formula  space group  method  calculated energy band gap [eV]
MoW2S2Se4  P3m1  MN12-SX  1.15